Calculated properties

At the rev-vdW-DF2 level, the band of the Hf-O stretch of OH bonded to Hf (the lower in wavenumber of 2 such; one mode per cell) at the reacting site before the step O-H* + O-Hf(OH)3* → (O)2Hf(OH)2* + H2O (earlier: HfCl4 binds at O-H and loses Cl as HCl, then H2O replaces the grafted group's Cl with OH, releasing HCl (three times)) on OH-terminated amorphous SiO$_2$ (4.1 OH nm⁻²) (A$_{cell}$ = 1.5 nm²) (remark: such values missed their lab check in r2SCAN+rVV10; one small patch, and a learned potential made the glass) shows a harm. freq. of 558 cm^-1.